According to rVV10, a two-dimensional (2D) nanosheet of SnWNbS6 (Cm, No. 8) (1 layer thick) has a work function of 5.94 eV.

At the r2SCAN level, a slab cut parallel to the (001) plane of Ni2Mo (approximately 11 Å thick, with Co on the outermost Ni sites) (remark: doubtful) shows a work function of 3.92 eV.

According to HSE06, the (11-20) surface of ZrTiAs2 (P63mc) (9.2 Å film) has a work function of 4.06 eV.

At the HSE06 level, NiPt5(10-10) (P-62m, No. 189) (thickness t = 8.1 Å) (remark: doubtful: the cells may be in different spin or electronic states, so their differences needn't come from the stated change) shows a work function of 4.94 eV.